DFT results

compound; case; method; remark; VBM of the upper half of the slab vs. vacuum [eV]; E_CBM − E_vac for the slab's top half [eV]
H-passivated 4H-SiC(000-1), one H per surface C, after H→I exchange of 9.2 atoms per nm²; surface unit cell of 0.98 nm²; r2SCAN+rVV10; "on the hexagonally stacked one of this polytype's two terraces; this coverage is unstable against its neighbours, or a lower structure was missed; this method missed its lab check on level shifts"; -3.91; -3.02
HCl-covered Si(111)-(2×2) adatom–rest-atom reconstruction (0.7 HCl per nm², starting from the bare surface); surface unit cell of 1.53 nm²; HSE06//r2SCAN+rVV10; "a rebuilt layer, which a real surface needn't reach; r2SCAN+rVV10 missed its lab check on level shifts"; -4.90; -4.36
originally unterminated anatase TiO2(001) in which 3.1 oxygen atoms per nm² have each been exchanged for 2 chlorine; surface unit cell of 1.28 nm²; HSE06//r2SCAN+rVV10; "a rebuilt layer, which a real surface needn't reach; the starting surface has a lower form"; -9.03; -5.34
initially bare m-ZrO2(-111) after adsorption of 3.0 HCl/nm²; surface unit cell of 1.33 nm²; HSE06//r2SCAN+rVV10; a rebuilt layer, which a real surface needn't reach; -7.99; -2.74